{"formula": "gas-phase dissociation Cr(C2Me2)(CO)4⁺ → Cr(CO)4⁺ + MeC≡CMe", "case": "C2Me2: 2-butyne", "xc": "ωB97M-V//ωB97X-D3(BJ)", "remark": "not checked against measurements; far from the other functionals; a ground state's spin is unsure", "energy of dissociation at 0 K [eV]": 1.12}
{"formula": "clean β-Ga2O3(010) slab", "case": "C atom (bonded to 2 C and O) of intact adsorbed hexafluoroacetylacetone (enol), at a coverage of 0.73/nm²", "xc": "PBEsol ΔSCF on r2SCAN+rVV10 geometries", "remark": "not checked against measurements; the surface is metastable, as it has a lower form; at best metastable, as a reacted form is lower; a bond of the surface opens", "change in carbon 1s binding energy from that of carbon bonded to O and 2 C in gaseous hexafluoroacetylacetone at heavy-atom distances of 1.31, 1.36 and 1.52 Å [eV]": -1.34}
{"formula": "SiH3Cl(ads) → SiH3(ads) + Cl(ads) on Ni-terminated δ-Ni2Si(100) (axes b < a < c), Si-precovered at 13.4 nm⁻²", "case": "supercell area of 1.05 nm²", "xc": "rev-vdW-DF2", "remark": "this method missed its lab check on clean surfaces' barriers", "activation energy from the adsorbed reactant [eV]": 0.55, "transition-state level on the energy profile, with the gas-phase reactant as zero [eV]": 0.17}
{"formula": "interstitial-type O defect near the boundary of non-crystalline HfO2 on non-crystalline InGa3Zn2O8", "case": "in a-HfO2, 0.0 Å from interface 2, bonded to 2 O when q = +2 and to 2 Hf + 1 In + 1 Zn when q = -2", "xc": "hybrid DFT (HSE06)", "remark": "one site in one model; the defect moves or rebonds away from this site; its depth differs with its charge; this method missed its lab check", "defect effective U parameter centered on charge state +1 [eV]": 0.64}
{"formula": "non-crystalline In–Ga–Zn oxide with [In]:[Ga]:[Zn] = 1:4:1", "case": "Ga atom (bonded to 4 O at 1.85 to 1.93 Å), melt-quench model no. 8, without defects", "xc": "HSE06 on r2SCAN geometries", "remark": "such values missed their lab check; a learned potential made the glass", "⁷¹Ga quadrupolar coupling constant C_Q [MHz]": 14.6}
{"formula": "HfO2", "case": "recoiling Hf atom, baddeleyite, monoclinic angle β = 99°, a < b < c, 7 O nearest neighbours, 192-atom box at 0 K, PKA kicked along [0.39 -0.19 -1], 57° off the direction to a bonded neighbour, path passing 1.2 Å from the O atom 3.5 Å in front", "xc": "r2SCAN molecular dynamics", "maximum PKA displacement at a recoil energy of 35.7 eV [Å]": 3.47, "maximum PKA displacement at a recoil energy of 39.1 eV [Å]": 3.65, "maximum PKA displacement at a recoil energy of 46.9 eV [Å]": 4.37, "maximum PKA displacement at a recoil energy of 51.4 eV [Å]": 5.70}
{"formula": "non-crystalline In–Ga–Zn oxide with [In]:[Ga]:[Zn] = 2:1:2", "case": "O atom (bonded to 1 In, 1 Ga and 1 Zn; to 2 In, 1 Ga and 1 Zn without the defect; 2.79 Å from the defect) at an O vacancy holding one H (charge +1; as H on metal; the missing O was bonded to 2 In and 1 Zn; nearest metals In at 2.1 Å, Zn at 2.5 Å, Zn at 2.6 Å, In at 2.7 Å and Zn at 3.2 Å)", "xc": "LAK on r2SCAN geometries", "remark": "such values missed their lab check; a learned potential made the glass", "¹⁷O C_Q [MHz]": 4.44}
{"formula": "the reaction CHCHCH* + O* → CHCHC* + OH* on Rh(100)", "xc": "RPBE//rev-vdW-DF2", "energy barrier measured from the isolated adsorbed reactants [eV]": 0.80}